Calculated properties

Formula & System & Theory & Remark & Result \\
\hline
(0001)-oriented α-quartz (SiO$_2$) with surface fluorine at an areal density of 9.7 atoms/nm² & etch step (*O)2SiF2 + CH3F(g) → (*O)SiF3 + *OCH3 (CH3F breaking the Si-O back bond), 1.44 nm² cell & r2SCAN+rVV10 & one edge is a state of the slab's back & highest occupied level of the slab relative to the vacuum level before reaction -9.36 eV; slab LUMO energy vs. vacuum before the reaction step -2.79 eV \\
H-terminated Si(111) & reaction Si3H8(g) + H* → Si2H5* + SiH4(g) (exchange with a surface group; the molecule's Si atom gives one of its own H atoms to the leaving group, and takes the surface's) at a surface Si atom, 1.15 nm² cell & r2SCAN+rVV10 & its k-points omit Γ, so the gap may be too wide & highest occupied level of the slab relative to the vacuum level before the reaction -5.00 eV; energy of the slab's lowest unoccupied state relative to the vacuum level before reaction -3.74 eV; ε$_{HOMO}$ of the product slab relative to the vacuum level after removal of any volatile product -5.00 eV; E$_{LUMO}$ of the reacted slab vs. vacuum (any gas-phase product removed) -3.73 eV \\
initially bare monoclinic HfO2(-111), after adsorbing 1.5 HBr per nm² & 1.31 nm² cell & HSE06//r2SCAN+rVV10 & - & valence band maximum of the slab relative to vacuum -7.27 eV; vacuum-aligned CBM energy of the slab -2.12 eV \\
clean AlN(0001)-2×2 with Al adatoms & neutral In atom on Al's site, 1.00 nm² cell & r2SCAN+rVV10 & its k-points omit Γ, so the gap may be too wide & highest occupied level of the slab (with In in an adatom's place, relative to vacuum) -4.41 eV; lowest unoccupied level of the slab (with In in an adatom's place, relative to vacuum) -3.14 eV; highest occupied level of the slab (with In in the top atomic layer (a site that bears an adatom), relative to vacuum) -4.39 eV; lowest unoccupied level of the slab (with In in the top atomic layer (a site that bears an adatom), relative to vacuum) -3.10 eV \\
a-Si$_3$N$_4$ (NH$_2$ areal density = 4.3 nm⁻², NH areal density = 4.3 nm⁻²) & etch step (*N)3Si(NH2) + HF(g) + NH3(g) → (*N)3SiF + NH3(g) + NH3(g) (HF replacing NH2, with NH3 as the proton's relay), at the Si that starts bonded to N at 1.72, N at 1.75, N at 1.77 and N at 1.77 Å, whose 1.72 Å bond breaks, 1.16 nm² cell & r2SCAN+rVV10 & one patch of a glass that a learned potential made; one site of one small amorphous model; the surface is metastable, as it has a lower form & highest occupied level of the slab relative to the vacuum level before reaction -4.52 eV; slab LUMO energy vs. vacuum before the reaction step -0.78 eV \\